Within r2SCAN, the point defect V<sub>In</sub><sup>×</sup> (site 3 of 4) in CaLa<sub>2</sub>In<sub>9</sub> (P4/mmm, tetragonal) (calculated in a cell of 24 atoms) is found to have a mean outward displacement of first-shell atoms from the defect site of -0.035 angstrom and a maximum change in position of a host atom of 0.214 angstrom.
The point defect Au<sub>Hg</sub> (site 2 of 2) in BeHg<sub>3</sub>Te<sub>4</sub> (I-42m, tetragonal) (sublattice concentration 1/12) was studied in r2SCAN+D4, where its calculated widest gap in the density of states around E<sub>F</sub> equals 0.316 eV and its calculated gap between the highest occupied and lowest unoccupied levels equals 0.000 eV.
BaPdTe (I4<sub>1</sub>md, tetragonal) was studied in PBEsol, where its elastic stiffness constant C<sub>33</sub> equals 118.0 GPa, its elastic stiffness constant C<sub>44</sub> equals 20.83 GPa, its VRH Poisson's ratio equals 0.318, its longitudinal sound velocity v<sub>l</sub> (polycrystalline) equals 3.589 km/s, its polycrystalline transverse sound velocity equals 1.854 km/s and its Debye temperature from elastic constants equals 202.7 K.
Fe<sub>5</sub>Co<sub>3</sub>Ni<sub>2</sub> (C2/m, monoclinic) was studied in SCAN+rVV10 (remark: doubtful: it includes the strain energy of another functional's geometry), where its E<sub>form</sub> equals -0.16 eV/atom.